Computed values

compound & symmetry & case & functional & remark & result \\
\hline
Ta4NbW & C2/m & -0.8% biaxial strain in the (010) plane & HSE06 hybrid DFT & - & calculated band gap 0.00 eV \\
Sr2CaSbBrCl2 & P4/mmm & - & r2SCAN meta-GGA & - & formation energy -2.16 eV/atom \\
Ag2CuSiTe4 & I-42m & - & MACE-MPA-0 (machine-learned potential) & - & volume 29.8 Å³/atom \\
Gd$_{2}$Ni$_{2}$Sn & Immm, #71 & - & GGA-PBEsol & without LO-TO splitting & highest zone-center phonon 198 cm-1 \\